| Compound | Space group | Theory | Electronic density of states near the Fermi level (within about 0.4 eV) [states/eV per atom] |
|---|---|---|---|
| Ba₃Mg₄O₇ | Immm | r2SCAN+D4 | 0.084 |
| Cu₂GeSTe₂ | Cm | hybrid DFT (HSE06) | 0.175 |